Computed values

Calculations on NbHfN2 in #57 with GGA-PBEsol yield a Debye temperature from elastic constants of 588.9 K. Calculations on W2Mo4RuIr in Pmmm with HSE yield a Debye temperature from elastic constants of 406.3 K. Calculations on AuBaSbSe3 in #11 with GGA-PBEsol yield a Debye temperature from elastic constants of 171.5 K. Calculations on ScYSb2 in #59 with GGA-PBEsol yield a Debye temperature from elastic constants of 278.1 K. With GGA-PBEsol, we obtain for VTiO4 in #12 a Debye temperature from elastic constants of 594.1 K. With GGA-PBEsol, we obtain for Nb5Ta6 in #12 a Debye temperature from elastic constants of 262.9 K. Calculations on Ga2YLa in #123 with GGA-PBEsol yield a Debye temperature from elastic constants of 264.1 K. Calculations on Ni5Co2Fe5 in #12 with EAM (force field) yield a Debye temperature from elastic constants of 368.8 K. With HSE, we obtain for Al3Ir2La2 in #12 a Debye temperature from elastic constants of 273.3 K. With GGA-PBEsol, we obtain for CdNa2SiSe4 in #82 a Debye temperature from elastic constants of 144.8 K. With LDA, we obtain for GaAlY4Ca2O2 in #139 a Debye temperature from elastic constants of 436.6 K. With GGA-PBEsol, we obtain for Ga2Cu3Y2 in #12 a Debye temperature from elastic constants of 317.6 K.